Calculated properties

crystal & case & functional & result \\
\hline
Ru in place of one Si atom 2.8 Å below the Si/Ti-terminated C54-TiSi2(131) surface & axes a < b < c, Ru relaxes off the site & rev-vdW-DF2 & vertical offset of Ru above the highest atoms of the clean substrate -1.86 angstrom; shift of Ru from its lattice site 1.14 angstrom; d$_{min}$(Ru–Si) 2.47 angstrom; d$_{min}$(Ru–Ti) 2.54 angstrom; partial charge on Ru from Bader analysis -0.96 e; maximal displacement magnitude among host atoms 1.09 angstrom \\
single Ru-for-Si substitution in the surface plane of TiSi(210) with mixed Si/Ti termination & axes b < c < a & rev-vdW-DF2 & vertical offset of Ru above the highest atoms of the clean substrate 0.14 angstrom; shift of Ru from its lattice site 0.15 angstrom; d$_{min}$(Ru–Ti) 2.41 angstrom; d$_{min}$(Ru–Si) 2.50 angstrom; partial charge on Ru from Bader analysis -1.23 e; maximal displacement magnitude among host atoms 0.18 angstrom \\